Computed values

DFT-PBEsol gives LaCu2Si2 in Fmmm an incompressibility of 119 GPa. DFT-PBEsol predicts that Hg2MgTe3 in Imm2 has an incompressibility of 40 GPa.